First-principles data

crystal & symmetry & theory & calculated band gap [eV] \\
\hline
Ni6PdPt & P4/mmm & HSE06 & 0.00 \\
FrCuScF$_6$ & Imma & HSE06 & 4.57 \\
TiPd$_{14}$Sn & P4/mmm & HSE06 & 0.00 \\
ordered Na$_{0.75}$Li$_{0.25}$AgF$_2$ & C2/m & HSE06 & 3.23 \\
C$_{10}$H$_8$N$_2$O$_2$S$_2$Sn & P$\bar{1}$ & r²SCAN+rVV10 & 2.63 \\
Br$_{8}$Cs$_{2}$Th & C2/m & HSE06 & 3.25 \\
C$_{12}$H$_{20}$Ca$_2$CuN$_6$O$_{22}$ & P$\bar{1}$ & HSE06 & 3.94 \\
HfZrAuC & R3m & r2SCAN & 0.00 \\